Calculated properties

Co2AlSn (P4/mmm), P4/mmm order with 67% unlike pairs | PBEsol | atomic volume 13.1 Å^3/atom
MgAg2TeSe4 (P2/m) | PET-OMAD-S (machine-learned potential) | atomic volume 21.6 Å^3/atom